Simulation summary

Q: What does optB88-vdW give for Y3RuAu2 intermetallic [P4/mmm]?
A: The density of states within about 0.2 eV of the Fermi level is 0.622 states/eV per atom.

Q: What does OFR2 give for the calcium lanthanum palladium arsenide CaLaPd2As2 [P-3m1] (uniaxial ε_[11-20] = +3.6%, ε⊥ = 0)?
A: The density of states within about 0.2 eV of the Fermi level is 0.354 states/eV per atom.

Q: What does DFT-PBEsol give for Rh2PdZn3 [P4/mmm] (at 8 GPa)?
A: The density of states within about 0.2 eV of the Fermi level is 0.391 states/eV per atom.

Q: What does optB88-vdW give for CaGaSi [Imma]?
A: The density of states within about 0.2 eV of the Fermi level is 0.353 states/eV per atom.

Task: estimate the r²SCAN+D3(BJ)+SOC result for Mg3AgZn2 [P4/mmm].
Answer: density of states within about 0.2 eV of the Fermi level 0.262 states/eV per atom

Q: What does DFT-HSE06 give for WNb [P42/mmc] (on the lattice of WMo)?
A: The density of states within about 0.2 eV of the Fermi level is 0.739 states/eV per atom.

Q: What does LDA (VWN) give for the gold tin antimonide Au2SnSb2 [R-3m]?
A: The density of states within about 0.2 eV of the Fermi level is 0.492 states/eV per atom.

Task: estimate the HSE12s result for ordered YGa1.5Al1.5 [Pmmm] (remark: doubtful: the k-mesh, or the interpolation on it, may be too coarse).
Answer: density of states within about 0.2 eV of the Fermi level 0.390 states/eV per atom

Q: What does SCAN give for ordered LaIn0.5Al0.5 [P4/mmm]?
A: The density of states within about 0.2 eV of the Fermi level is 0.444 states/eV per atom and the mean Fermi velocity is 3.982 10⁵ m/s.

Task: estimate the r²SCAN-L result for AgLaY intermetallic [Cmcm] (in the MgLaY lattice).
Answer: density of states within about 0.2 eV of the Fermi level 1.282 states/eV per atom

Q: What does DFT-HSE06 give for CsKO2Cl [Cm] (on the lattice of CsRbO2Cl)?
A: The density of states within about 0.2 eV of the Fermi level is 0.965 states/eV per atom.

Q: What does r²SCAN+rVV10 give for the tantalum ruthenium silicide TaRu5Si4 [P4/mmm]?
A: The density of states within about 0.2 eV of the Fermi level is 0.346 states/eV per atom.

Task: estimate the SCAN result for Ru3CuSi2 [P4/mmm].
Answer: density of states within about 0.2 eV of the Fermi level 0.730 states/eV per atom

Task: estimate the DFT-PBEsol result for TiZrCGe [P-6m2].
Answer: density of states within about 0.2 eV of the Fermi level 0.369 states/eV per atom, shear modulus (Hill average) 102.6 GPa, Young's modulus (Hill average) 253.3 GPa, elastic constant C11 280.0 GPa, elastic constant C12 80.61 GPa and elastic constant C13 107.7 GPa

Q: What does DFT-PBEsol give for Ba2CdCu [R3m]?
A: The density of states within about 0.2 eV of the Fermi level is 0.866 states/eV per atom, the mean Fermi velocity is 3.785 10⁵ m/s, the shear modulus (Hill average) is 5.16 GPa, the Young's modulus (Hill average) is 13.90 GPa, the elastic constant C11 is 30.77 GPa and the elastic constant C12 is 20.90 GPa.

Q: What does DFT-HSE06 give for Ti2RuZn intermetallic [P4/mmm] (uniaxial ε_[001] = +2%, ε⊥ = 0)?
A: The density of states within about 0.2 eV of the Fermi level is 0.260 states/eV per atom, the mean Fermi velocity is 3.361 10⁵ m/s, the energy relative to the unstrained cell is 3.842 meV/atom and the uniaxial stress, positive in tension is 4.033 GPa.

Task: estimate the DFT-PBEsol result for NbFePt2 intermetallic [P4/mmm].
Answer: density of states within about 0.2 eV of the Fermi level 0.561 states/eV per atom, mean Fermi velocity 2.750 10⁵ m/s, spin polarisation near the Fermi level -70.23 %, shear modulus (Hill average) 147.2 GPa, Young's modulus (Hill average) 371.9 GPa and elastic constant C11 390.6 GPa

Q: What does rev-vdW-DF2 give for La2Pd2GeAs [P-6m2] (at 4 GPa)?
A: The density of states within about 0.2 eV of the Fermi level is 0.590 states/eV per atom.

Q: What does DFT-r2SCAN give for nickel disilicide [P4/mmm]?
A: The density of states within about 0.2 eV of the Fermi level is 0.349 states/eV per atom and the mean Fermi velocity is 6.653 10⁵ m/s.

Task: estimate the DFT-HSE06 result for Mg3Hf4Zr2 [P-1].
Answer: density of states within about 0.2 eV of the Fermi level 0.395 states/eV per atom

Task: estimate the HISS result for the tantalum niobium titanium nitride TaNb2Ti2N5 [P3m1].
Answer: density of states within about 0.2 eV of the Fermi level 0.367 states/eV per atom

Task: estimate the LDA (VWN) result for Ti2CuAg3 intermetallic [P-6m2].
Answer: density of states within about 0.2 eV of the Fermi level 0.775 states/eV per atom

Q: What does SCAN+rVV10 give for beta-diniobium nitride [P-31m]?
A: The density of states within about 0.2 eV of the Fermi level is 0.373 states/eV per atom.

Q: What does DFT (LDA) give for TiW6Ga [Amm2] (remark: doubtful: the average over energy may be far from the value at the Fermi level itself, and can even change the other way)?
A: The density of states within about 0.2 eV of the Fermi level is 0.754 states/eV per atom.

Task: estimate the DFT (LDA) result for Sc3Ru2Ga intermetallic [P4/mmm].
Answer: density of states within about 0.2 eV of the Fermi level 0.510 states/eV per atom

Task: estimate the DFT-r2SCAN result for Ag4Zn2Al intermetallic [I4/mmm].
Answer: density of states within about 0.2 eV of the Fermi level 0.269 states/eV per atom

Task: estimate the DFT-PBEsol result for Ta3Ga intermetallic [Pm-3n].
Answer: density of states within about 0.2 eV of the Fermi level 1.335 states/eV per atom

Q: What does DFT-HSE06 give for CoPt5 intermetallic [P-62m] (remark: doubtful: the run may have ended in a false, metastable or unconverged electronic or spin state)?
A: The density of states within about 0.2 eV of the Fermi level is 0.714 states/eV per atom, the spin polarisation near the Fermi level is -61.81 % and the largest spin moment on one atom is 2.532 μB.

Q: What does HSEsol give for LaMgZn2 [Amm2]?
A: The density of states within about 0.2 eV of the Fermi level is 0.348 states/eV per atom and the mean Fermi velocity is 4.362 10⁵ m/s.

Task: estimate the DFT (LDA) result for TiAu2 [I4/mmm].
Answer: density of states within about 0.2 eV of the Fermi level 0.745 states/eV per atom, mean Fermi velocity 1.785 10⁵ m/s, spin polarisation near the Fermi level 17.42 % and largest spin moment on one atom 0.209 μB

Task: estimate the DFT-HSE06 result for Mn5Co intermetallic [P-62m].
Answer: density of states within about 0.2 eV of the Fermi level 0.860 states/eV per atom

Task: estimate the vdW-DF-cx result for Ti4CoCu3 intermetallic [P4mm].
Answer: density of states within about 0.2 eV of the Fermi level 0.792 states/eV per atom